Computed values

TiSi2O6 in C222 (at 6 GPa) was studied in MACE-MPA-0 (machine-learned potential) (remark: without LO-TO splitting), where its top zone-centre optical mode equals 1169 cm⁻¹.
Sn<sub>3</sub>Se<sub>4</sub>Te<sub>2</sub> in P-3m1 was studied in PBE+D3(BJ), where its density of electronic states g(E) within roughly 0.2 eV on either side of the Fermi level equals 0.268 states/eV per atom.
SrSc<sub>2</sub>ZrO<sub>6</sub> in P4/mmm was studied in DFT-PBEsol (remark: without LO-TO splitting), where its top zone-centre optical mode equals 814 cm⁻¹.
NiMo<sub>3</sub> in P2/m was studied in DFT-PBEsol (remark: without LO-TO splitting), where its top zone-centre optical mode equals 249 cm⁻¹.
GaAlP<sub>2</sub> in P3m1 was studied in DFT-PBEsol, where its c<sub>33</sub> equals 181.2 GPa, its c<sub>44</sub> equals 38.68 GPa, its ν<sub>VRH</sub> equals 0.264, its calculated Vickers hardness (empirical relation) equals 7.229 GPa, its speed of sound (longitudinal, polycrystalline) equals 6.787 km s⁻¹ and its transverse wave speed c<sub>T</sub> in a polycrystalline solid equals 3.841 km s⁻¹.
tetragonal hafnium(IV) oxide (at 7.5 GPa) was studied in HSE06@PBE, where its calculated band gap E<sub>g</sub> equals 6.43 eV. Experiment gives HfO2 (amorphous) at ambient pressure a band gap of 5.7 eV (electron energy loss spectroscopy).
Within DFT (LDA), B-phase vanadium(IV) oxide is found to have a density of electronic states g(E) within roughly 0.4 eV on either side of the Fermi level of 0.509 states/eV per atom, a spin polarization P close to the Fermi level of 64.69 % and a maximum spin magnetic moment on a single atom of 1.123 Bohr magnetons.
antiperovskite Ca<sub>3</sub>SnO (+0.75% uniaxial strain along [001]) was studied in r2SCAN+rVV10, where its strain-induced change in total energy equals 0.495 meV/atom and its σ<sub>uniaxial</sub> (tensile > 0) equals 0.838 GPa.
Within DFT-r2SCAN, Mo3ReS8 in P-6m2 (+3% biaxial strain in the (0001) plane) (remark: doubtful) is found to have a density of electronic states g(E) within roughly 0.4 eV on either side of the Fermi level of 0.216 states/eV per atom and a spin polarization P close to the Fermi level of 34.03 %.
MgPbBi2 in P4/mmm (+2.4% biaxial strain in the (001) plane) was studied in PET-OMAD-S (machine-learned potential), where its strain-induced change in total energy equals 4.076 meV/atom and its average of the two in-plane principal stresses (tension taken as positive) equals 0.963 GPa.
Within PET-OMat-S (machine-learned potential), L12 ScGa3 in Pm-3m (remark: without LO-TO splitting) is found to have a top zone-centre optical mode of 234 cm⁻¹.
A nanosheet of SnGeSeTe (+0.8% uniaxial strain along a shortest lattice vector) was studied in HSE06@PBE, where its calculated band gap E<sub>g</sub> equals 0.85 eV.
Within DFT-r2SCAN, Hg<sub>2</sub>TeS in Fmmm is found to have a volume of 26.5 A^3/atom.
WNbS<sub>2</sub>Se<sub>2</sub> in P-6m2 was studied in PBE+D3(BJ), where its volumetric mass density equals 7.193 g/cc, its mean nearest-neighbour distance equals 2.501 Å, its lattice parameter a equals 3.274 Å, its c-axis length equals 12.40 Å and its mean Nb-site bond distance (CN = 6) equals 2.568 Å.
Na<sub>2</sub>LaNdO<sub>4</sub> in I-4m2 was studied in r2SCAN+D4, where its maximum spin magnetic moment on a single atom equals 2.691 Bohr magnetons.
Within GLLB-SC, In<sub>2</sub>SeS in P-6m2 (-1.5% uniaxial strain along [11-20]) is found to have a m<sub>e</sub>* of 0.15 m₀.